When a free-standing 2D crystal of Hf2ZrS2Se4 is calculated with DFT-HSE06, the calculated largest energy gap near the Fermi level is 1.519 eV and the calculated highest occupied to lowest unoccupied eigenvalue gap is 1.519 eV.

We ran DFT-r2SCAN on a neutral Ti vacancy (site 1 of 3) in SrTi2O5 [C2] (48-atom cell) and found that its calculated largest energy gap near the Fermi level is 1.352 eV and its calculated highest occupied to lowest unoccupied eigenvalue gap is 1.352 eV.

We ran DD-r²SCANH on Sb_Zr in polar orthorhombic zirconia (1 in 16) and found that its calculated largest energy gap near the Fermi level is 2.451 eV, its calculated highest occupied to lowest unoccupied eigenvalue gap is 1.970 eV, its cell spin magnetic moment is 1 Bohr magnetons and its highest spin moment of any atom is 0.205 Bohr magnetons. Experimentally, undoped ZrO2 (phase not stated) has a band gap of 5.8 eV (indirect).

We ran MS1 on P_O (site 2 of 2) in orthorhombic Ca2MgO3 [Immm, orthorhombic] (1 in 15) and found that its cell spin magnetic moment is 1 Bohr magnetons and its highest spin moment of any atom is 0.283 Bohr magnetons.

We ran HISS+SOC on the tetragonal AuCu2(1 1 0) surface [I4/mmm, tetragonal] (8.6 Å film) (remark: doubtful: it includes the strain energy of another functional's geometry) and found that its surface formation energy is 1.15 J m⁻².

We ran DFT-PBEsol on the monoclinic Mg3Hf2TiN6(1 0 0) surface [C2/m, monoclinic] (19.8 Å film) and found that its surface formation energy is 1.21 J m⁻².

When HfTa4Nb2C7 [P-1] is calculated with r²SCAN+SOC, the density of electronic states g(E) within roughly 0.4 eV on either side of the Fermi level is 0.287 states/eV per atom.

We ran DFT-PBEsol on the (10-10) surface of CuIn [P6/mmm] (6.1 Å film) (remark: doubtful) and found that its density of electronic states g(E) within roughly 0.2 eV on either side of the Fermi level is 0.449 states/eV per atom.

We ran DFT-PBEsol on Au_Zn (12-fold site) in cubic Zr3Zn3N [Fd-3m, cubic] (1 in 12) and found that its density of electronic states g(E) within roughly 0.4 eV on either side of the Fermi level is 0.653 states/eV per atom.

We ran DFT-HSE06 on Ga_In (site 3 of 3) in monoclinic In6AlP7 [C2, monoclinic] (1 in 12) and found that its calculated largest energy gap near the Fermi level is 1.786 eV and its calculated highest occupied to lowest unoccupied eigenvalue gap is 1.786 eV.

When the orthorhombic YbNiGa(0 0 1) surface [Pnma, orthorhombic] (3.7 Å film) is calculated with SOGGA (remark: doubtful: it includes the strain energy of another functional's geometry), the surface formation energy is 1.25 J m⁻².

We ran DFT-HSE06 on the tetragonal Cs2TeCl4Br2(1 0 1) surface [I4/mmm, tetragonal] (12.2 Å film) and found that its calculated band gap is 3.23 eV.

We ran DFT-HSE06 on Ga_Sn (site 1 of 3) in orthorhombic Ba2AgIn3Sn4 [C222, orthorhombic] (1 in 12) and found that its density of electronic states g(E) within roughly 0.4 eV on either side of the Fermi level is 0.283 states/eV per atom.

We ran HSE03 on the tetragonal MgSc2Ir(1 1 0) surface [P4/mmm, tetragonal] (13.2 Å film) and found that its calculated band gap is 0.00 eV.

We ran SOGGA on Nb_Zr (next to 3 Si and 4 Zn) in monoclinic Zr2ZnSi [C2, monoclinic] (1 in 14) and found that its density of electronic states g(E) within roughly 0.4 eV on either side of the Fermi level is 0.648 states/eV per atom.

We ran DFT-r2SCAN on monoclinic MnFeSnF6 [C2, monoclinic] and found that its highest spin moment of any atom is 4.402 Bohr magnetons.

When Ti6CrMn2Ir3 [Cmmm] is calculated with DFT-r2SCAN, the density of electronic states g(E) within roughly 0.4 eV on either side of the Fermi level is 0.543 states/eV per atom and the mixing enthalpy with respect to Cmmm Ti6CrMn5 and Cmmm Ti6CrIr5 is -106.1 meV atom⁻¹.

We ran DFT-PBEsol on tetragonal GaSnBi [I4mm, tetragonal] and found that its formation energy from the elements is 0.04 eV/atom.

We ran BEEF-vdW on the orthorhombic ordered CdS0.6Se0.2Te0.2(0 1 0) surface [Imm2, orthorhombic] (6.4 Å film) (remark: doubtful: it includes the strain energy of another functional's geometry) and found that its surface formation energy is 0.36 J m⁻².

We ran vdW-DF-cx on the (110) surface of YMoN3 [P21/m] (11.9 Å film) and found that its E_vac − E_CBM is 4.12 eV.

When the rock-salt silver fluoride(0 0 1) surface (9.8 Å film) is calculated with DFT-r2SCAN (remark: doubtful: it includes the strain energy of another functional's geometry), the surface formation energy is 0.43 J m⁻².

We ran DFT-r2SCAN on the monoclinic ScAu8Ag2(1 0 0) surface [C2/m, monoclinic] (7.1 Å film) and found that its mean nearest-neighbour distance is 2.799 Å, its slab thickness d between the centres of the outermost atoms is 6.129 Å and its shortest interatomic distance d_min is 2.767 Å.

We ran r²SCAN+SOC on the tetragonal Y2ScGe2(1 0 0) surface [P4/mbm, tetragonal] (3.6 Å film) and found that its E_vac − E_F is 3.03 eV.

When tetragonal AuCu3 [I4/mmm, tetragonal] is calculated with DFT-r2SCAN, the lattice constant a is 3.738 Å, the lattice parameter c is 7.465 Å, the theoretical density is 12.34 g/cc, the mean nearest-neighbour distance is 2.641 Å and the shortest interatomic distance d_min is 2.641 Å.